First-principles data

r2SCAN+rVV10 predicts that the band of the rock of SiH2 bonded to two O (mixed with the bend of OH bonded to Si; one mode per cell) at the reacting site after the step O-SiH3* + H2O → O-SiH2(OH)* + H2 (earlier: SiH3(NiPr2) binds at O-H and loses NiPr2 as HNiPr2) on alpha-cristobalite SiO$_{2}$ (101) surface carrying 4.9 × 10¹⁴ single silanols/cm² (computational cell 1.6 nm² in area) (remark: the product may have lower forms) has a relative weight of the specified vibration in the band of 54 %.